Computed values

Crystal	Space group	System	Method	Result
Zr4HfN5	I4/mmm	-2.4% biaxial strain parallel to (001)	PET-MAD-S 1.6 (machine-learned potential)	total energy per atom referenced to zero strain 25.40 meV atom⁻¹; average in-plane stress (tensile positive) -14.98 GPa
BN (boron nitride)	P-6m2	under uniaxial strain of +3% in the [1-100] direction, other dimensions fixed	r²SCAN+rVV10	total energy per atom referenced to zero strain 21.56 meV atom⁻¹; uniaxial normal stress (compression negative) 26.11 GPa